DFT results

With r²SCAN+rVV10//rev-vdW-DF2, we obtain for *N₂O → *N₂ + *O over Mo(110) (remark: the same calculation in rev-vdW-DF2 missed its lab check; it probably has a faster way to split; no saddle, as the path falls straight to the products; a reactant or product has no intact minimum) a highest energy on the proposed pathway, relative to the vapour-phase reactant of -3.25 eV.

Calculations on O loss from adsorbed O₃ to give O₂* and O* on Ru(0001) after preadsorption of 1.3 C5H5 per nm² (supercell area of 1.59 nm²) with RPBE//rev-vdW-DF2 (remark: no saddle, as the path falls straight to the products; a reactant or product has no intact minimum; further bonds break past the saddle) yield a highest energy on the proposed pathway, relative to the vapour-phase reactant of -2.53 eV.